DFT results

V4SiC2 in Cmcm was studied in r²SCAN, Reuss's bound at 300 K, where its Reuss bulk modulus at 300 K by r2SCAN equals 231.9 GPa. Y3MgZn4 in P4/mmm, No. 123 was studied in r²SCAN+rVV10, where its magnetic moment equals 0.00 μB per atom. Zn16Te4Se12Cl in R3m, No. 160 (nonmagnetic calculation) was studied in r²SCAN+rVV10, where its calculated band gap equals 0.00 eV. CrMn8Ni9Al18 in C2/m, No. 12 was studied in r2SCAN, where its density equals 5.49 g/cm³, its energy above competing phases equals 18 meV/atom, its cohesive energy equals 4.25 eV/atom and its states at Fermi level equals 0.44 per eV per atom.